DFT results

At the MACE-MPA-0 (machine-learned potential) level, FeB-type HfSi [#62] (+1% biaxial strain in the (100) plane) shows a lowest zone-center optical phonon frequency (negative if imaginary) of 85.99 cm-1.